DFT results

Q: What does PBEsol give for BiMg₂S (R-3m)?
A: The lowest optical-branch frequency at the BZ center (negative for an imaginary mode) is 89.98 cm-1.